Computed values

| Formula | Case | Method | Remark | Hf 4f7/2 core-level shift with respect to the substrate line [eV] |
|---|---|---|---|---|
| surface-hydroxylated m-HfO2(-111) (2.3 OH_t and 2.3 OH_br per nm²) | surface Hf atom (bonded to 6 O, and to I of the adsorbate; 1.8 Å below the adsorbate-free surface's top heavy atom; one of 2 alike) beside intact adsorbed SiI4, adsorbate coverage of 0.76 per nm² | HSE06 ΔSCF on r²SCAN+rVV10 geometries | its lab check passed, but had no case like this; partly dissociated, with a bond stretched by over 18%; at best metastable, as a reacted form is lower; less sure for a transition metal in a compound | 0.08 |